crystal	space group	method	ρ [g/cm³]	mean nearest-neighbour distance [Å]	a [Å]	c-axis lattice parameter [Å]	average distance from the K site to the atoms in its nearest-neighbour shell [Å]
KSi	P3m1	r2SCAN+D3(BJ)	1.671	2.849	3.950	9.886	3.373